Simulation summary

At the hybrid DFT (HSE06) level, YScN2 (space group R-3m) shows a calculated widest gap near the Fermi level of 0.955 eV and a calculated gap between filled and empty levels of 0.955 eV.
At the HISS level, MoOCl3 (space group C2) shows a calculated gap between filled and empty levels of 2.452 eV.
At the r2SCAN+SOC level, TaIr (110) (space group P4/mmm) (slab thickness = 8.1 Å) shows a density of states within about 0.2 eV of the Fermi level of 0.853 states/eV per atom.
According to DFT (PBEsol), the (001) surface of Ca2Ir2Al3 (space group C2/m) (12.8 Å film) (remark: doubtful) has a density of states within about 0.2 eV of the Fermi level of 0.461 states/eV per atom.
According to DFT (PBEsol), Mg4AgIn5 (space group P4/mmm) has an elastic constant C33 of 80.85 GPa, an elastic constant C44 of 7.24 GPa, a Poisson's ratio (Hill average) of 0.372, a longitudinal speed of sound in a polycrystal of 3.369 km/s, a transverse speed of sound in a polycrystal of 1.522 km/s and an elastic Debye temperature of 182.8 K.
At the DFT (r2SCAN) level, Ta6Nb (100) (space group C2/m) (slab thickness = 15.4 Å) shows a calculated band gap of 0.00 eV.
At the AM05 level, Hf2ZrIrN (space group Cmcm) shows a density of states within about 0.4 eV of the Fermi level of 0.536 states/eV per atom.
At the hybrid DFT (HSE06) level, Y3Au2Ga (space group P4/mmm) shows an elastic constant C33 of 122.3 GPa, an elastic constant C44 of 43.63 GPa, a Poisson's ratio (Hill average) of 0.293, a longitudinal speed of sound in a polycrystal of 3.869 km/s, a transverse speed of sound in a polycrystal of 2.093 km/s and an elastic Debye temperature of 244.1 K.
At the SevenNet-l3i5 (machine-learned potential) level, Rh7Co2 (space group P-31m) (remark: not the ground state) shows a volume of 13.6 Å³ per atom.
According to DFT (LDA), Cr4Ga (101) (space group I4/m) (slab thickness = 7.9 Å) has a work function of 3.57 eV.
At the TM level, a neutral Si vacancy (site 4 of 5) in Sn7Si5 (space group Pm) (24-atom cell, Si-rich) (remark: doubtful: it includes the strain energy of another functional's geometry) shows a formation energy of 1.43 eV.
At the DFT (r2SCAN) level, a neutral vacancy on the indium sublattice (site 2 of 4) in In4AlP4Sb (space group Cm) (30-atom supercell, referenced to the pure elements) shows a formation energy of 4.15 eV.